Calculated properties

Ge$_{3}$O$_{4}$F$_{4}$ (#4); r²SCAN+rVV10; bulk modulus 47 GPa
KCo$_{2}$In$_{9}$ (#191); r²SCAN; bulk modulus 57 GPa
Ru4Pt4Sb (Cmmm); r²SCAN; bulk modulus 235 GPa
ScFe2Si2 (I4/mmm), no spin; r²SCAN; bulk modulus 166 GPa